First-principles data

[HSEsol] diamond cubic Si(111) surface (Fd-3m), H-terminated 18.8 Å slab: calculated direct gap Eg,dir = 2.314 eV [expt.: bulk Si (diamond, Fd-3m): smallest direct gap = 3.4 eV (approximate)]
[PBEsol] tetragonal Mg1 Pb2 Se1 Te2(110) surface (I4mm), 9.4-Å-thick slab: calculated direct gap Eg,dir = 1.001 eV
[HSE06@PBE] monoclinic Al1 Ga3 N2 P2 (Cm): calculated direct gap Eg,dir = 1.309 eV
[HSE06@PBE] thenardite (Na2SO4), (001) surface plane, 12.5-Å-thick slab: calculated direct gap Eg,dir = 6.474 eV